Calculated properties

4H-SiC [#186], Mg(Si)-Cᵢ complex, 4H polytype, charge -1, spin 1/2, on the quasi-cubic site of Si, about Cs symmetry, nucleus: Mg with 5 C at 2.05 to 2.22 Å, part of the defect, 2.22 Å from the atom with the most spin by r²SCAN on HSE06 geometries -> magnesium-25 quadrupole coupling constant eQV_zz/h 17.0 MHz, net spin within the atom's Voronoi cell 0.000 electrons
B1 MgO, Ga(Mg)-Li(Mg) complex, charge -1, spin 1/2, about C2v symmetry, nucleus: Mg with 6 O at 2.05 to 2.11 Å, 4.23 Å from the atom with the most spin, mean of 2 alike by PBEsol on HSE06 geometries (remark: this charge is never the stable one) -> magnesium-25 quadrupole coupling constant eQV_zz/h -1.56 MHz, net spin within the atom's Voronoi cell 0.010 electrons
C [Fd-3m], Mg on C's site next to Sn on C's site, charge +1, spin 1/2, about Cs symmetry, nucleus: Mg with 9 C at 1.83 to 2.07 Å and 1 Sn at 2.26 Å, part of the defect, 3.71 Å from the atom with the most spin by DD-PBE0 on HSE06 geometries -> magnesium-25 quadrupole coupling constant eQV_zz/h -8.43 MHz, net spin within the atom's Voronoi cell 0.016 electrons
wurtzite AlN [#186], Ge(Al)-Mg(Al) complex, charge +1, spin 1/2, about Cs symmetry, nucleus: Mg with 4 N at 1.99 to 2.20 Å, part of the defect, 2.2 Å from the atom with the most spin by r²SCAN on HSE06 geometries -> magnesium-25 quadrupole coupling constant eQV_zz/h 18.5 MHz, net spin within the atom's Voronoi cell 0.023 electrons
θ-Al2O3 [C2/m], Ga on Al's site next to Mg on Al's site, charge +1, spin 1, on the Al site with 4 O at a mean 1.77 Å and the Al site with 6 O at a mean 1.93 Å, about C1 symmetry, nucleus: Mg with 6 O at 1.94 to 2.12 Å, part of the defect, 2.12 Å from the atom with the most spin by r²SCAN on HSE06 geometries -> magnesium-25 quadrupole coupling constant eQV_zz/h -8.46 MHz, net spin within the atom's Voronoi cell -0.007 electrons
beta-Ga2O3 [C2/m], Mg on Ga's site next to Zn on Ga's site, charge 0, spin 1, on the Ga site with 4 O at a mean 1.84 Å and the Ga site with 6 O at a mean 2.00 Å, about C1 symmetry, nucleus: Mg with 6 O at 2.01 to 2.13 Å, part of the defect, 2.07 Å from the atom with the most spin by PBEsol on HSE06 geometries (remark: the ground state is unsure) -> magnesium-25 quadrupole coupling constant eQV_zz/h -3.31 MHz, net spin within the atom's Voronoi cell -0.003 electrons